Computed values

[r2SCAN] Ni2AuIn4 in R-3m: minimum nickel–gold bond distance d_min = 2.63 Å, minimum nickel–indium bond distance d_min = 2.63 Å
[r2SCAN] YMo2Si2C in P4/mmm, #123: mean atomic volume = 16 A^3/atom
[r2SCAN+U+rVV10] Na2Ni(C5O5)2·6H2O in P-1, #2: average Bader volume of Na = 8.6 Å3, average Bader volume of Ni = 9.0 Å3, average Bader volume of H = 1.8 Å3, average Bader volume of C = 7.3 Å3, average Bader volume of O = 17.5 Å3
[r2SCAN+rVV10] Ba2CrTiSe6 in P-3m1, #164: E_form = -1.6 eV atom⁻¹